Simulation summary

Within DFT (PBEsol), orthorhombic Ga3NiLa4 (space group Pmm2) (remark: without LO-TO splitting) is found to have a top optical phonon of 210 cm-1. AuIn3Sb2Te2 (space group P-4m2) (on the lattice of AgIn3Sb2Te2) was studied in SevenNet-0 (machine-learned potential) (remark: without LO-TO splitting), where its top optical phonon equals 155 cm-1. KCdSbCl6 (space group P312) (-2% biaxial strain in the (0001) plane) was studied in HISS+SOC (remark: without LO-TO splitting), where its top optical phonon equals 260 cm-1. Within DFT (PBEsol), Rb2NaInF6 (space group I4/m) (+3.6% biaxial strain in the (110) plane, other dimensions held) (remark: without LO-TO splitting) is found to have a top optical phonon of 470 cm-1.